1. fluorinated monoclinic HfO2(-111), with 18.3 F per nm², Cl atom (bonded to Ti, and to Hf of the surface) of intact adsorbed TiCl4, coverage 0.76 per nm²: PBEsol ΔSCF on r²SCAN+rVV10 geometries (remark: its lab check passed, but had no case like this; the surface is metastable, as it has a lower form; partly dissociated, with a bond stretched by over 18%; a bond of the surface opens) Cl 2p3/2 BE (vs. E_vac of the adsorbate-free surface, one-point calibration to experiment) 205.31 eV